DFT results

Formula & Space group & Functional & Atomic volume [Å³ per atom] \\
\hline
LiFe2Br6 & Pnnm & r²SCAN+U+rVV10 & 24.4 \\
Sr3Bi2Co2O9 & C2 & r²SCAN+U & 14.9 \\